Compound; Space group; Case; Method; Result; experiment
ZrS2 (zirconium(IV) sulfide); -; two-dimensional crystal; rSCAN; VBM depth below vacuum 6.87 eV; -
Au8InSn2; C2/m; -2.25% biaxial strain in the (001) plane; HSE06; computed electronic band gap 0.00 eV; -
C19Cr2Fe3O19Sb2; P-1; -; Hartree-Fock; computed minimum direct energy gap 7.764 eV; -
NiPt5GeSi2; I-4m2; -; AM05; mean density of states in a window of roughly ±0.2 eV centred on EF 0.322 states/eV per atom; -
C12H14MnN4O14; P-1; at 0.5 GPa; HSE06; computed electronic band gap 0.77 eV; -
Al2NP; R3m; +0.8% biaxial strain in the (10-10) plane; r2SCAN+D3(BJ); "c 17.44 Å; density 2.746 g/cm3; average nearest-neighbour interatomic distance 2.023 Å; shortest N nearest-neighbour distance 1.900 Å; longest N–neighbour distance in the first coordination sphere 2.068 Å; perpendicular strain ε⊥ along the (10-10) normal -0.517 %"; -
MgZnSSe; Pm; -; r2SCAN; computed electronic band gap 2.61 eV; -
Ta3Co7RuAl; P3m1; -; PET-OMat-S (machine-learned potential); lowest optical-branch frequency at the BZ center (negative for an imaginary mode) 29.97 cm^-1; -
MgS (magnesium sulphide); F-43m; -; r2SCAN; "orientationally averaged electronic relative permittivity εr,∞ 3.761; directionally averaged long-wavelength refractive index 1.939; birefringence (ne − no) 0.000"; "MgS (Fm-3m): refractive index = 2.271 (at 589 nm, 298 K); MgS (rock-salt, Fm-3m): electronic permittivity = 5.11"
Ta2FeSi2; P4/mbm; -; PET-OMat-S (machine-learned potential); bulk modulus B 205 GPa; -
Ni4HfS4; I-42m; -0.5% biaxial strain in the (110) plane; PET-MAD-S 1.6 (machine-learned potential); "ΔE vs. the undeformed cell 0.409 meV/atom; half-trace of the in-plane stress tensor (compression negative) -0.780 GPa"; -
Nb2AlN; P63/mmc; +1.2% biaxial strain in the (10-10) plane; PBEsol; computed electronic band gap 0.00 eV; -
SnAl2S; I-42d; -; HSE06; average electron effective mass 0.32 m_0; -
ScTi2In3; Cmmm; -; PBEsol+DMFT; "maximum dynamically screened moment of a d shell in the paramagnetic state 0.669 μ_B; instantaneous d-shell moment (maximum over sites) 1.750 μ_B; m*/m_band 1.577"; -
AuCaSrN; Cmcm; -; PBEsol; E_f -0.77 eV/atom; -
Si2GeSn; Pmm2; +1.5% biaxial strain in the (001) plane; PET-OMAD-S (machine-learned potential); "ΔE vs. the undeformed cell 3.248 meV/atom; half-trace of the in-plane stress tensor (compression negative) 1.459 GPa"; -